DFT results

MACE-MPA-0 (machine-learned potential) predicts that the (10$\bar{1}$0) face of Al$_4$PtSi in R$\bar{3}$m (film thickness 4.9 Å) has a surface energy of 1.15 J/m².

optB88-vdW predicts that the (110) face of MoTi$_2$Sb in P4/mmm (film thickness 7.2 Å) (remark: doubtful: it includes the strain energy of another functional's geometry) has a surface energy of 1.26 J/m².

HSE12 predicts that the (100) face of AuRh$_2$Hf$_2$ in P4/mbm (film thickness 11.0 Å) (remark: doubtful: it includes the strain energy of another functional's geometry) has a surface energy of 1.88 J/m².

DFT-PBEsol predicts that the (11$\bar{2}$0) face of TiZrAs$_2$ in P$\bar{3}$m1 (film thickness 7.4 Å) has a surface energy of 1.57 J/m².

DFT-PBEsol predicts that the (11$\bar{2}$0) face of Al$_2$Au$_2$MgBa in P$\bar{3}$m1 (film thickness 4.5 Å) has a surface energy of 0.92 J/m².

DFT-r2SCAN gives the (10-11) surface of Li4BaAs2 in R-3m (11.4 Å film) a surface energy of 0.52 J/m².

DFT-r2SCAN gives the (100) face of Cu$_2$MnMgS$_4$ in I$\bar{4}$2m (film thickness 10.6 Å) a surface energy of 0.73 J/m².

DFT-PBEsol gives the (010) face of ZnZr$_2$Si in Amm2 (film thickness 3.8 Å) a surface energy of 2.17 J/m².

AM05 gives the (001) face of V$_2$NiS$_4$ in C2/m (film thickness 10.4 Å) (remark: doubtful: it includes the strain energy of another functional's geometry) a surface energy of 1.77 J/m².

HSE12 predicts that the (001) face of NiTa$_2$Ge in P2$_1$/m (film thickness 13.1 Å) (remark: doubtful: it includes the strain energy of another functional's geometry) has a surface energy of 2.62 J/m².

DFT (LDA) gives the (001) surface of PtBiSb in P213 (6.6 Å film) (remark: doubtful: it includes the strain energy of another functional's geometry) a surface energy of 0.93 J/m².

PET-OMat-S (machine-learned potential) predicts that the (110) surface of Ta5Ru in P4/mmm (4.5 Å film) has a surface energy of 2.40 J/m².

DFT-PBEsol predicts that the (10$\bar{1}$1) face of AlB2-type YSi$_2$ (film thickness 13.1 Å) has a surface energy of 0.76 J/m².

DFT-PBEsol gives the (110) face of CuAg$_9$ in P4/mmm (film thickness 6.1 Å) a surface energy of 1.16 J/m².

PET-OMat-S (machine-learned potential) predicts that the (11$\bar{2}$0) face of NiPd$_2$Co in R3m (film thickness 6.6 Å) has a surface energy of 1.70 J/m².

DFT-r2SCAN gives the (001) face of Sn$_2$InPd$_8$ in Immm (film thickness 12.1 Å) a surface energy of 1.40 J/m².

HISS+SOC predicts that the (100) face of SrBaSi in Pnma (film thickness 16.8 Å) (remark: doubtful: it includes the strain energy of another functional's geometry) has a surface energy of 0.52 J/m².

HSE12s predicts that the (010) face of Ir$_5$Fe in Cm (film thickness 8.1 Å) (remark: doubtful: it includes the strain energy of another functional's geometry) has a surface energy of 2.95 J/m².

PET-OMat-S (machine-learned potential) gives the (110) surface of pyrite-type MgTe2 in Pa-3 (7.4 Å film) a surface energy of 0.40 J/m².

DFT-PBEsol gives the (100) face of Ni$_3$CoFe in I4mm (film thickness 7.4 Å) a surface energy of 2.81 J/m².

DFT-r2SCAN predicts that the (010) surface of HfGeN2O in Cc (6.2 Å film) (remark: doubtful: the cells may differ in a second way, such as a distortion that only some of them made, so their differences needn't come from the stated change) has a surface energy of 1.32 J/m².

DFT-r2SCAN gives the (001) surface of Al2Ge2O7 in C2/c (4.6 Å film) a surface energy of 1.59 J/m².

r²SCAN+SOC gives the (100) face of Ga$_4$InAsSb$_4$ in Imm2 (film thickness 8.7 Å) (remark: doubtful: it includes the strain energy of another functional's geometry) a surface energy of 0.55 J/m².

DFT-r2SCAN predicts that the (101) face of Al$_5$PdCo$_4$ in P4/mmm (film thickness 11.0 Å) has a surface energy of 2.39 J/m².